Simulation summary

At the r²SCAN ΔSCF on r²SCAN+rVV10 geometries level, an N atom (in C6H18N3Sn; bonded to 2 C and Sn, and to Al of the surface) of reacted Sn(NMe2)4 (split into C6H18N3Sn (on Al and Ru) and C2H6N (on Al and Ru)) on bare RuAl(110) (coverage 1.00 per nm²) (remark: its lab check passed, but had no case like this; other products may be lower) shows a N 1s core-electron binding energy (CEBE) from E_F on a scale anchored to one measured line of 397.98 eV. At the r²SCAN on HSE06 geometries level, Cl on O's site next to a vacancy of O in α-Al2O3 [R-3c] (charge 0, spin 1/2, about C1 symmetry, nucleus: O with 4 Al at 1.82 to 2.01 Å, 2.62 Å from the atom with the most spin) (remark: in a test radical the isotropic part was over 25% off the all-electron value) shows an isotropic hyperfine parameter a for ¹⁷O of -72.6 MHz and an electron–nuclear dipolar coupling constant T for ¹⁷O (A∥ = A_iso + 2T) of -7.75 MHz. At the PBE0-D3(BJ) on r²SCAN+rVV10 geometries level, one Kr atom in low-density amorphous SiO2 network (remark: not checked against measurements; the glass is a bond-switching model) shows an overall permeation barrier along the optimal minimum-energy path (MEP) through the glass, referenced to the isolated gas species (5-cell median) of 0.14 eV and a 5-cell median of the bottleneck energy on the easiest diffusion path through the glass, relative to the most stable site of 0.47 eV. At the LDA level, Ca-doped rock-salt MgO (1 Ca replacing Mg in 16 formula units) (stress-free, space group Im-3m, pseudocubic axes a ≤ b ≤ c) (remark: not checked against measurements) shows an a-axis lattice constant of 4.204 Å, a unit-cell edge length b of 4.204 Å, a length of lattice vector c of 4.204 Å and a formula unit volume V_fu of 18.58 Å³. According to ωB97X-D3(BJ), gaseous WBr3⁺ (triplet, cation of: tungsten tribromide) (remark: a ground state's spin is unsure) has a ZPE of 0.068 eV. According to HSE06 (relaxed in HSE06), interstitial H in amorphous In-Ga-Zn oxide (In:Ga:Zn = 1:1:4) (156-atom sample no. 2) (remark: a learned potential made the glass; the activation energy is too high, to judge by measurements) has a long-range migration barrier from the lowest-energy site, charge state +1 of 1.46 eV. According to r²SCAN+rVV10//rev-vdW-DF2, the reaction Al(CH3CH(CH2)CH3)2(Me-amd)* → Al(CH3CH(CH2)CH3)(Me-amd)* + CH3CH(CH2)CH3* on Al-terminated θ-CuAl2(001) (Me-amd: N,N'-dimethylacetamidinate) (remark: this method puts whole depositions too far uphill) has a reaction energy relative to isolated adsorbed species, without coadsorbate interactions of -0.23 eV. At the r²SCAN+rVV10 level, one Xe atom in organosilicate glass (SiCOH) with 25% of the bridging O atoms replaced by CH2 (Si32C16O48H32 supercell) (guest in the most stable position of one cell, its centre 3.41 Å from the nearest atom of the empty glass, nearest guest–host pair Xe–H at 3.42 Å) (remark: not checked against measurements; the glass is a bond-switching model) shows an incorporation energy relative to the isolated gas species (negative if bound) of -0.39 eV and a zero-point energy correction to the solution energy of 0.00 eV.